Simulation summary

PBEsol run on InMn₂B₂(1 0 0) surface in Cmmm, 4.3 Å film (remark: doubtful) finished: work function = 4.54 eV
HSEsol run on VMnO₄ in Cmmm finished: magnetic moment = 0.67 μB/atom
LDA run on CuSrBaO₃(0 1 0) surface in Imm2, 8.0 Å film finished: ionization potential = 3.64 eV
r2SCAN+D3(BJ) run on TiHfSe₂Te₂ in P3m1, neutral Hf on the Ti site, 24-atom cell, from the pure elements finished: formation energy = -0.58 eV
PBEsol run on MgTaN2 in P4/mmm, (110) surface, 4.4 Å film finished: work function = 2.51 eV
PBEsol run on AlInY₆N₈ in C2/m, neutral interstitial Li atom, 32-atom cell finished: largest shift of a host atom = 0.226 Å
rev-vdW-DF2 run on FeCl2 in R-3m, sheet, 2 layers finished: mean distance to the nearest neighbour = 2.449 Å, height between the outermost atoms = 8.728 Å, mean spacing of the layers = 5.903 Å
PET-MAD-S 1.6 (machine-learned potential) run on LuTaO4 in P2/c, (001) surface, 10.5 Å film finished: surface energy = 1.62 J/m2
r2SCAN run on Ta₄GeC₃ in P4̄3m, neutral Ge vacancy, 64-atom cell, from the pure elements finished: formation energy = 1.92 eV
PBEsol run on InScN₂ in R3̄m, neutral N vacancy, 28-atom cell, from the pure elements finished: formation energy = 2.92 eV
PBEsol run on dhcp K in P63/mmc, (10-10) surface, 4.1 Å film (remark: doubtful: it includes the strain energy of another functional's geometry) finished: surface energy = 0.12 J/m2 [experiment: K (bcc, Im-3m): mean surface energy 0.149 J/m²]
PBE run on C54 titanium disilicide(0 0 1) surface, 10.7 Å film finished: mean distance to the nearest neighbour = 2.527 Å, distance between the film's outermost nuclei = 8.585 Å, shortest distance between two atoms = 2.499 Å
HSEsol run on hexagonal antiperovskite Ba₃BiN, Al atom occupying a Bi lattice site, 16.7% Al finished: net spin moment of the cell = 2 μB, largest spin moment on one atom = 0.156 μB
PBEsol run on CuPd₃(1 0 0) surface in I4/mmm, 5.7 Å film finished: mean distance to the nearest neighbour = 2.642 Å, distance between the film's outermost nuclei = 3.797 Å, shortest distance between two atoms = 2.595 Å
PBEsol run on NbPSe in C2/m finished: lattice constant a = 5.902 Å, lattice constant b = 12.38 Å, lattice constant c = 3.424 Å, density = 6.608 g/cm³, mean distance to the nearest neighbour = 2.507 Å, mean distance from Se to its 4 nearest neighbours = 2.705 Å
PBEsol run on KHg2, (110) film, about 11 Å thick, with Cd for the outermost Hg (remark: doubtful) finished: density of states within about 0.2 eV of the Fermi level = 0.464 states/eV per atom